Simulation summary

formula, symmetry, theory, frequency of the lowest Γ-point optical mode (negative values denote imaginary frequencies) [cm⁻¹]
orthorhombic PbSiOSe2, P212121, SevenNet-0 (machine-learned potential), 18.14
orthorhombic Cu3NiO6, Cmmm, CHGNet 0.3.0 (machine-learned potential), 83.37